DFT results

Compound	Symmetry	Functional	Density of states within about 0.4 eV of the Fermi level [states/eV per atom]
intermetallic CaScSn₆	No. 123	HISS	0.363